First-principles data

## monoclinic IGZO (InGaZnO$_{4}$) [P2/m], Hf at the In position neighboring Zn on the Ga site, Ga and Zn ordered in rows, charge 0, on the In site with 6 O at 2.17 to 2.23 Å, atom: O with 3 Zn at 1.96 to 2.00 Å and 1 Hf at 2.22 Å, 2.0 Å from the defect
r2SCAN ΔSCF results
remark: such values missed their lab check
O 1s binding energy shift with respect to the corresponding site in the pristine bulk: -0.46 eV
O 1s core-level binding energy shift relative to the average over O sites in the perfect crystal: -0.39 eV
initial-state component of the oxygen 1s XPS chemical shift, referenced to the same crystallographic site in the defect-free host: -0.39 eV
final-state relaxation contribution to the O 1s BE shift from the perfect-lattice value at the same site: -0.07 eV